Calculated properties

## H-terminated Ge(100)-(2×1) (one H per dimer atom), N atom (in C8H24N4Ta; bonded to 2 C and Ta; N-C 1.45 Å, N-Ta 1.97 Å; one of 3 alike) of the adsorbed product of the step Ge-H* + Ta(NMe2)5 → Ge-Ta(NMe2)4* + HNMe2, coverage 0.78 per nm²
r2SCAN on r2SCAN+rVV10 geometries results
remark: the product may have lower forms
net Bader charge of the nitrogen atom in the ground state: -1.29 e
final-state Bader charge of N, including the core-hole charge: -1.20 e
increase in the adsorbate's Bader electron population with the core hole (an overestimate of the charge transfer): 0.18
spread of the N 1s initial-state shifts across like atoms (highest minus lowest): 0.22 eV